First-principles data

1. α-alumina [R-3c, no. 167], chlorine substituting for oxygen complexed with carbon substituting for aluminum, C1 geometry, q = 0: HSE06 at r²SCAN's lattice average distance between the defect C atom and 2 neighboring O atoms 1.381 Å